Calculations on Zr2MnK2Se6 [C2/m] with HSE06 yield a computed lowest direct bandgap of 1.82 eV.
With HSE06, we obtain for C16H12O5Zn [P2/c] a computed lowest direct bandgap of 2.75 eV and a computed E_gap with SO coupling of 2.66 eV.